## porous organosilica glass (SiCOH) with Me/Si = 2/3 (simulation cell: Si₂₇C₁₈O₄₅H₅₄), reaction Si-O + CH3OH → Si-OCH3 + H-O of one molecule with one Si-O bond, representative scissile bond of 1.62 Å, attacked Si center bearing 3 O and 1 C, departing O 2-fold coordinated by Si with a bond angle of 139°
PBE0-D3(BJ) on r2SCAN+rVV10 geometries results
remark: not checked against measurements; the glass is a bond-switching model
energy of the molecular precursor state relative to the gas-phase molecule plus the empty glass: -0.41 eV